hcp Li (P63/mmc, No. 194), substitutional cadmium (CdLi), 1 in 48 / DFT (PBEsol) / density of states within about 0.4 eV of the Fermi energy 0.459 states/eV per atom